crystal, space group, system, functional, substitution energy E_sub [eV]
AsHf2P, "R-3m, #166", "Ta at the Hf position, sublattice concentration 1/32", GGA-PBEsol, 1.5